Compound  Symmetry  System  Method  Remark  Result
Ti₃Co₂Cu₃  P6̄2m  Cu-site Ag, 1 in every 9 substituted  MACE-MPA-0 (machine-learned potential)  -  substitution energy 0.22 eV
HgSbTeI  Cm  Hg-site Ga, 1 in every 6 substituted  PET-OMAD-S (machine-learned potential)  -  substitution energy 0.14 eV
Ba₃Mg₂Zn  P4/mmm  neutral antisite Ba on the Mg sublattice, 24-atom supercell  DFT (r2SCAN)  -  average DOS within approximately ±0.4 eV of the Fermi level 0.908 states/eV per atom
PuSi₂  P6/mmm  neutral Si vacancy defect, 36-atom supercell  PBEsol+SOC  not the ground state; doubtful  net spin magnetic moment per cell 54.18 μB
Mg₂Zn₃Se₄Te(112̄0)  R3m  6.2 Å thin film  DFT (r2SCAN)  -  ionization potential 5.99 eV
Pd3Ge  Pnma  (010) surface, 3.9 Å film  DFT (r2SCAN)  -  surface energy γ 1.62 J/m^2
Mg₁₂PdIn₃  P4/mmm  -  DFT (r2SCAN)  -  ΔHf -0.17 eV per atom
Hg₂Zn₄S₃Se₃  P1  Zn-site Al (site 2 of 4), 1 in every 8 substituted  optB88-vdW  doubtful: it includes the strain energy of another functional's geometry  substitution energy 0.09 eV
SrAu₆Ge(112̄0)  R3̄m  13.7 Å thin film  DFT (r2SCAN)  -  surface energy γ 0.80 J/m^2
SrPt₂Cd₄  P4₂/mnm  Pt-site Ir, 1 in every 8 substituted  HISS  -  average DOS within approximately ±0.4 eV of the Fermi level 0.304 states/eV per atom
Zr6CuGa2  P31m  Sn substituting for Ga, 1 in 12  PET-OMat-S (machine-learned potential)  doubtful: it relaxed to a cell whose proportions differ from the given one's by over 8%  substitution energy -0.09 eV
KHO(010)  P2₁/c  3.9 Å thin film  hybrid DFT (HSE06)  -  ionization potential 5.21 eV
Y₃Ir₂NiAl₃(101̄0)  P6̄2m  17.9 Å thin film  HSEsol  -  work function Φ 3.10 eV
Ba₃LaO₄(010)  C2/m  9.4 Å thin film  hybrid DFT (HSE06)  -  work function Φ 2.50 eV
TiNi3Al4  I4/mmm  (100) surface, 3.9 Å film  DFT (r2SCAN)  -  average DOS within approximately ±0.2 eV of the Fermi level 0.704 states/eV per atom; spin polarisation of the electronic states near the Fermi level 29.66 %; maximum local spin moment 0.979 μB
La₂PtCuGe₄(010)  Amm2  6.5 Å thin film  hybrid DFT (HSE06)  -  work function Φ 3.95 eV
Cd₃Hg₂SeTe₄  Cm  -  B1WC  -  computed band gap 0.46 eV
VGa₂Al₈  P1̄  -  PET-OMAD-S (machine-learned potential)  -  bulk modulus K 85 GPa
Y₂TeS  P6₃/mmc  -  hybrid DFT (HSE06)  doubtful: it includes the strain energy of another functional's geometry  ΔHf -1.93 eV per atom
NiCu₅(101̄0)  P3̄m1  4.3 Å thin film  hybrid DFT (HSE06)  doubtful: it includes the strain energy of another functional's geometry  surface energy γ 1.52 J/m^2
Hf₂CN₄(112̄0)  P3̄m1  3.5 Å thin film  DFT (r2SCAN)  -  ionization potential 4.98 eV
MnFeGe(010)  Pmmn  5.7 Å thin film  hybrid DFT (HSE06)  -  average DOS within approximately ±0.2 eV of the Fermi level 0.235 states/eV per atom; spin polarisation of the electronic states near the Fermi level 3.98 %; maximum local spin moment 4.313 μB
BaAl2Ge2  I4/mmm  (100) surface, 8.5 Å film  DFT (PBEsol)  -  surface energy γ 0.82 J/m^2
Ba₂ZnO₃  C2/c  -  r²SCAN+rVV10  -  ΔHf -2.52 eV per atom